Hf<sub>3</sub>In<sub>2</sub>S<sub>6</sub> in #162; r2SCAN meta-GGA; B<sub>0</sub>: 40 GPa
double perovskite Ca<sub>3</sub>TeO<sub>6</sub>, (011) facet; r2SCAN meta-GGA; E<sub>surf</sub>: 1.3 J/m^2
ThPd5Cd2 in I4/mmm, (001) surface; RPBE (remark: on the first side of (001), O next to Cd, H to Pd); dissociative adsorption barrier of gas-phase H<sub>2</sub>O (RPBE): 0.97 eV; DFT-RPBE H<sub>2</sub>O dissociation barrier relative to the adsorbed molecule: 1.16 eV; RPBE transition-state energy for H<sub>2</sub>O dissociation: 0.97 eV; RPBE dissociative adsorption energy of H<sub>2</sub>O (adjacent fragments): 0.33 eV
Fe<sub>2</sub>Mn<sub>3</sub>Si<sub>3</sub> in #193; r2SCAN meta-GGA; atomic volume: 12 Å³ per atom
HfW2O8 in P-31c; r2SCAN+rVV10; density: 6.74 g/cm3; energy above the lowest-energy combination of other phases: 70 meV per atom; cohesive energy E<sub>c</sub>: 6.89 eV atom⁻¹
Cu<sub>2</sub>SiTe<sub>3</sub> in #9; r2SCAN+rVV10; total magnetic moment per atom: 0.0 μB per atom
HfCa<sub>2</sub>GeO<sub>6</sub> in #14; r2SCAN meta-GGA; E<sub>f</sub>: -3.1 eV atom⁻¹
GaMg<sub>2</sub>AgSe<sub>4</sub> in #31; r2SCAN meta-GGA; E<sub>f</sub>: -1.0 eV atom⁻¹
TiNi3Al2 in P-3m1; r2SCAN meta-GGA; B<sub>0</sub>: 179 GPa
Y17Zr20N40 in R-3m; r2SCAN meta-GGA; density: 6.14 g/cm3; energy above the lowest-energy combination of other phases: 53 meV per atom; cohesive energy E<sub>c</sub>: 6.77 eV atom⁻¹; density of states at the Fermi level: 0.15 per eV per atom
CuAu-ordered CuGaS2 in P-4m2, (001) surface; r2SCAN+rVV10; ionization energy: 4.9 eV
CaSiTeO<sub>6</sub> in #182, (10-13) facet; r2SCAN meta-GGA (remark: may be polar); E<sub>surf</sub>: 1.3 J/m^2
Mo<sub>4</sub>Sn<sub>3</sub>PbO<sub>16</sub> in #6; r2SCAN meta-GGA; atomic volume: 18 Å³ per atom
Ag12Mo4O17 in R-3m; r2SCAN+U; atomic volume: 15 Å³ per atom
ZrAl<sub>2</sub>BaO<sub>6</sub> in #15; r2SCAN meta-GGA; atomic volume: 14 Å³ per atom
Al<sub>5</sub>La<sub>3</sub>O<sub>12</sub> garnet, (110) facet; r2SCAN meta-GGA (remark: may be polar); E<sub>surf</sub>: 1.8 J/m^2
AlHg<sub>2</sub>Pt<sub>5</sub>Si<sub>7</sub> in #160; r2SCAN meta-GGA; E<sub>f</sub>: -0.5 eV atom⁻¹
Zn<sub>4</sub>Pt<sub>4</sub>Ba<sub>5</sub>Na<sub>2</sub>C<sub>12</sub> in #164, nonmagnetic calculation; r2SCAN+rVV10; atomic volume: 19 Å³ per atom
Al<sub>3</sub>KGe in #129; r2SCAN+rVV10; density: 3.02 g/cm3; energy above the lowest-energy combination of other phases: 87 meV per atom; cohesive energy E<sub>c</sub>: 3.32 eV atom⁻¹; density of states at the Fermi level: 0.31 per eV per atom
CuRhAs in #62; HSE06 hybrid DFT; density: 9.10 g/cm3; energy above the lowest-energy combination of other phases: 111 meV per atom
II-Nb<sub>2</sub>Ni<sub>4</sub>O<sub>9</sub>; r2SCAN+U; E<sub>f</sub>: -2.1 eV atom⁻¹
N<sub>2</sub>O<sub>9</sub>S<sub>2</sub> in #15; r2SCAN+rVV10; E<sub>f</sub>: -0.8 eV atom⁻¹; vs observed: N2O9S2 (phase not stated): formation enthalpy = -253 kcal/mol (298 K)
Be<sub>2</sub>CaN<sub>2</sub> in #127; HSE06 hybrid DFT; computed direct band gap: 2.51 eV
Be<sub>2</sub>MgN<sub>2</sub> in #164, (01-11) facet; r2SCAN+rVV10; E<sub>vac</sub> − E<sub>VBM</sub> (semilocal DFT): 4.09 eV; CBM depth below vacuum (semi-local functional): -0.67 eV